Calculated properties

DFT-r2SCAN gives Fe$_9$Al (P4/mmm) a theoretical density of 7.37 g/cm3, an energy above the convex hull of competing phases of 31 meV per atom, a cohesive energy of 4.61 eV atom⁻¹ and a density of states at the Fermi energy of 0.59 per eV per atom. r2SCAN+rVV10 gives K2Sn2O3 (Pmna) an enthalpy of formation of -1.6 eV atom⁻¹.